| crystal | symmetry | case | functional | remark | result | experiment |
|---|---|---|---|---|---|---|
| Al2O3 | - | Cl migration by the vacancy mechanism, corundum, on O's site, paired with a vacancy of O, charge +1 | RPA+ on r²SCAN's orbitals | At the highest saddle the closed shell isn't the lowest electronic state; this method missed its lab check | migration barrier in the (0 0 1) plane 5.13 eV | - |
| diamond-cubic Si | - | migration of the B<sub>Si</sub>–V<sub>Si</sub> pair, q=0, unpaired electrons: 1 | CCSD(T) embedded in RPA+ | The program warned of gap_may_close and lost_moment; The region's orbitals weren't clearly set apart from the rest in both structures, so the two regions may not be alike; The program warned of embedding_orbital_count_uncertain, gap_may_close and lost_moment; this method missed its lab check | activation energy for 3D migration 2.34 eV | - |
| rutile GeO<sub>2</sub> | - | calcium interstitial migration, q=+2 | DFT (r2SCAN) | - | ΔE<sub>m</sub> ([0 0 1] direction) 0.27 eV; three-dimensional diffusion barrier (upper limit) 1.15 eV | - |
| MgAl<sub>2</sub>O<sub>4</sub> spinel | Fd-3m, no. 227 | magnesium interstitial migration, ion charge: 2, path: the easiest | r²SCAN on a learned potential's paths | - | migration barrier 0.24 eV | - |
| fcc Au | - | migration of the Sn<sub>Au</sub>–V<sub>Au</sub> pair | DFT (r2SCAN) | - | migration barrier for 3D diffusion 0.52 eV; max. E<sub>TS</sub> over solute jumps 0.35 eV; E<sub>a</sub> for diffusion 0.75 eV; energy required to form a vacancy 0.46 eV; impurity-vacancy binding energy (positive for attraction) 0.23 eV | Au (Fm-3m): activation energy of diffusion = 143 kJ/mol (for Sn, tracer diffusion) |
| fluorite-type CaF<sub>2</sub> | - | nitrogen interstitial migration, q=+1, unpaired electrons: 2 | DFT (r2SCAN) | this method missed its lab check | activation energy for 3D migration 0.65 eV | - |
| HfZrO4 | Pc | Pd migration by the interstitial mechanism, ordered ferroelectric, charge +2 | hybrid DFT (HSE06) | - | ΔE<sub>m</sub> ([1 0 0] direction) 2.19 eV | - |
| bixbyite In<sub>2</sub>O<sub>3</sub> | - | fluorine interstitial migration, q=-1 | hybrid DFT (HSE06) | this method missed its lab check | activation energy for 3D migration 1.78 eV | - |
| zinc blende ZnTe | - | beryllium interstitial migration, q=+2 | RPA+ on r²SCAN's orbitals | this method missed its lab check | activation energy for 3D migration 0.87 eV | - |
| zinc blende AlAs | - | oxygen interstitial migration, q=0 | RPA+ on r²SCAN's orbitals | The program warned of excitonic_instability at the lowest form or on the highest hop, so an electronic state may not be the lowest; r2SCAN's gap at that k-point is only 0.37 eV in one structure, and the RPA is unsure at small gaps | activation energy for 3D migration 1.53 eV | - |
| SrTiO3 | - | Cu migration by the interstitial mechanism, tetragonal, charge +1 | RPA+ on HSE06's orbitals | this method missed its lab check | activation energy for 3D migration 1.19 eV | - |
| α-quartz SiO<sub>2</sub> | - | magnesium interstitial migration, q=+2 | RPA+ on HSE06's orbitals | this method missed its lab check | barrier height for migration in the [0 0 1] direction 0.09 eV | - |
| zinc blende GaP | - | germanium interstitial migration, q=0 | hybrid DFT (HSE06) | - | activation energy for 3D migration 0.96 eV | - |
| polar orthorhombic HfO<sub>2</sub> | - | manganese interstitial migration, q=0, unpaired electrons: 1 | DFT (r2SCAN) | If the spin changes on the way, to 3 unpaired electrons, the barrier in r2SCAN could be as low as 1.61 eV; If the spin changes on the way, to 3 unpaired electrons, the barrier in HSE06 could be as low as 1.47 eV | ΔE<sub>m</sub> ([0 0 1] direction) 2.19 eV; activation barrier for migration along the (0 1 0) plane (upper bound) 2.46 eV | - |
| Al1 In7 P8 | F-43m, no. 216 | aluminum interstitial migration, ion charge: 3, path: the easiest | HSE06 on a learned potential's paths | - | migration barrier 1.53 eV | - |
| 3C-SiC | - | palladium interstitial migration, q=+1, unpaired electrons: 1 | RPA+ on HSE06's orbitals | The program warned of lost_moment; this method missed its lab check | activation energy for 3D migration 1.53 eV | - |